molybdenum trifluoride (R-3c); r2SCAN; bulk modulus K: 22 GPa